Calculations on BaMnIn3 [Pm-3m, cubic] with DFT-PBEsol yield an elastic constant C44 of 17.96 GPa, a largest spin moment on one atom of 1.864 μB, a Poisson's ratio (Hill average) of 0.250, a longitudinal speed of sound in a polycrystal of 3.768 km/s, a transverse speed of sound in a polycrystal of 2.176 km/s and an elastic Debye temperature of 242.3 K. Calculations on TiCo2Ni3Al4 [P4mm, tetragonal] with PET-OMat-S (machine-learned potential) yield an elastic constant C44 of 106.5 GPa and a Poisson's ratio (Hill average) of 0.316. Calculations on Co3Al4 [R3m, rhombohedral] with SevenNet-l3i5 (machine-learned potential) yield an elastic constant C44 of 43.18 GPa, a Poisson's ratio (Hill average) of 0.367, a longitudinal speed of sound in a polycrystal of 6.311 km/s, a transverse speed of sound in a polycrystal of 2.893 km/s and an elastic Debye temperature of 408.7 K. Calculations on Cd2Hg2STe3 [R3m] with Stillinger-Weber (force field) yield an elastic constant C44 of 17.14 GPa, a Poisson's ratio (Hill average) of 0.322, a longitudinal speed of sound in a polycrystal of 3.252 km/s, a transverse speed of sound in a polycrystal of 1.667 km/s and an elastic Debye temperature of 176.2 K. With MACE-MPA-0 (machine-learned potential), we obtain for CaNiCN [P4/nmm, tetragonal] an elastic constant C44 of 77.01 GPa, a Poisson's ratio (Hill average) of 0.280, a longitudinal speed of sound in a polycrystal of 6.911 km/s, a transverse speed of sound in a polycrystal of 3.821 km/s and an elastic Debye temperature of 562.2 K. Calculations on InGa3Al2N6 [P31m] with PET-MAD-S 1.6 (machine-learned potential) yield an elastic constant C44 of 93.05 GPa, a Poisson's ratio (Hill average) of 0.260, a Vickers hardness (empirical estimate) of 16.06 GPa, a longitudinal speed of sound in a polycrystal of 7.724 km/s, a transverse speed of sound in a polycrystal of 4.399 km/s and an elastic Debye temperature of 642.4 K. With EAM (force field), we obtain for Ta4Pt [I4/m, tetragonal] an elastic constant C44 of 80.94 GPa, a Poisson's ratio (Hill average) of 0.356, a longitudinal speed of sound in a polycrystal of 3.961 km/s, a transverse speed of sound in a polycrystal of 1.871 km/s and an elastic Debye temperature of 240.1 K. Calculations on Ru4Rh3 [P63/m, hexagonal] with PET-OMat-S (machine-learned potential) yield an elastic constant C44 of 115.3 GPa, a Poisson's ratio (Hill average) of 0.280, a longitudinal speed of sound in a polycrystal of 6.159 km/s, a transverse speed of sound in a polycrystal of 3.406 km/s and an elastic Debye temperature of 470.1 K. With SevenNet-0 (machine-learned potential), we obtain for Mg4Cu5Zn [P4/mmm, tetragonal] an elastic constant C44 of 39.77 GPa, a Poisson's ratio (Hill average) of 0.369, a longitudinal speed of sound in a polycrystal of 4.508 km/s, a transverse speed of sound in a polycrystal of 2.054 km/s and an elastic Debye temperature of 279.4 K. With PET-OMat-S (machine-learned potential), we obtain for RuNi3Cu2 [P3m1] an elastic constant C44 of 71.61 GPa, a Poisson's ratio (Hill average) of 0.310, a longitudinal speed of sound in a polycrystal of 5.641 km/s, a transverse speed of sound in a polycrystal of 2.961 km/s and an elastic Debye temperature of 433.4 K. Calculations on V3FePt12 [P4/mmm, tetragonal] with MACE-MPA-0 (machine-learned potential) yield an elastic constant C44 of 133.0 GPa and a Poisson's ratio (Hill average) of 0.309. With PET-OMat-S (machine-learned potential), we obtain for Sc3AgAl3Ge2 [P-62m, hexagonal] an elastic constant C44 of 57.58 GPa, a Poisson's ratio (Hill average) of 0.301, a longitudinal speed of sound in a polycrystal of 5.509 km/s, a transverse speed of sound in a polycrystal of 2.938 km/s and an elastic Debye temperature of 371.1 K. Calculations on La2Co2GeSi [P4mm] with MACE-MPA-0 (machine-learned potential) yield an elastic constant C44 of 22.56 GPa, a Poisson's ratio (Hill average) of 0.239, a longitudinal speed of sound in a polycrystal of 3.730 km/s, a transverse speed of sound in a polycrystal of 2.185 km/s and an elastic Debye temperature of 264.3 K. With MACE-MPA-0 (machine-learned potential), we obtain for Ni3AuSn6 [R-3m, rhombohedral] an elastic constant C44 of 38.09 GPa, a Poisson's ratio (Hill average) of 0.326, a longitudinal speed of sound in a polycrystal of 3.769 km/s, a transverse speed of sound in a polycrystal of 1.913 km/s and an elastic Debye temperature of 232.9 K. With EAM (force field), we obtain for Co2PdNi [P3m1, trigonal] an elastic constant C44 of 51.46 GPa and a Poisson's ratio (Hill average) of 0.345. Calculations on Hg2Zn3SeTe4 [R3m] with PET-MAD-S 1.6 (machine-learned potential) yield an elastic constant C44 of 16.13 GPa, a Poisson's ratio (Hill average) of 0.317, a longitudinal speed of sound in a polycrystal of 3.263 km/s, a transverse speed of sound in a polycrystal of 1.688 km/s and an elastic Debye temperature of 181.0 K. Calculations on Sr3HfAl2O9 [P-3m1, trigonal] with MACE-MPA-0 (machine-learned potential) yield an elastic constant C44 of 71.84 GPa and a Poisson's ratio (Hill average) of 0.304. Calculations on Ta3Fe7CoSn [R3m] with PET-OMat-S (machine-learned potential) yield an elastic constant C44 of 62.85 GPa, a highest zone-centre vibration of the computed cell of 354.9 cm⁻¹, an energy of mixing from Ta3Fe8Sn and Ta3Co8Sn in the R3m structure of 4.055 meV/atom, a Poisson's ratio (Hill average) of 0.280, a longitudinal speed of sound in a polycrystal of 4.453 km/s and a transverse speed of sound in a polycrystal of 2.461 km/s. With PET-OMat-S (machine-learned potential), we obtain for HfCo4As2 [P42/mnm, tetragonal] an elastic constant C44 of 86.66 GPa, a Poisson's ratio (Hill average) of 0.314, a longitudinal speed of sound in a polycrystal of 5.196 km/s, a transverse speed of sound in a polycrystal of 2.704 km/s and an elastic Debye temperature of 382.2 K. With HSE06+D3(BJ), we obtain for 1T-platinum disulfide an elastic constant C44 of 55.09 GPa and a Poisson's ratio (Hill average) of 0.179. With MACE-MPA-0 (machine-learned potential), we obtain for ScPd2AgGa2 [P-3m1, trigonal] an elastic constant C44 of 27.04 GPa, a Poisson's ratio (Hill average) of 0.364, a longitudinal speed of sound in a polycrystal of 4.091 km/s, a transverse speed of sound in a polycrystal of 1.893 km/s and an elastic Debye temperature of 248.8 K. Calculations on CsRb2Ag3Sb2 [R-3m, rhombohedral] with PET-MAD-S 1.6 (machine-learned potential) yield an elastic constant C44 of 11.45 GPa, a highest zone-centre vibration of the computed cell of 194.9 cm⁻¹, a Poisson's ratio (Hill average) of 0.301, a longitudinal speed of sound in a polycrystal of 2.370 km/s, a transverse speed of sound in a polycrystal of 1.265 km/s and an elastic Debye temperature of 128.7 K. Calculations on MgSc3Pd2 [P4/mmm, tetragonal] with MACE-MPA-0 (machine-learned potential) yield an elastic constant C44 of 34.67 GPa, a Poisson's ratio (Hill average) of 0.323, a longitudinal speed of sound in a polycrystal of 4.372 km/s, a transverse speed of sound in a polycrystal of 2.236 km/s and an elastic Debye temperature of 276.2 K. With PET-OMAD-S (machine-learned potential), we obtain for BaMgAgGe2 [I-4m2, tetragonal] an elastic constant C44 of 45.19 GPa, a Poisson's ratio (Hill average) of 0.227, a longitudinal speed of sound in a polycrystal of 4.117 km/s, a transverse speed of sound in a polycrystal of 2.447 km/s and an elastic Debye temperature of 284.1 K.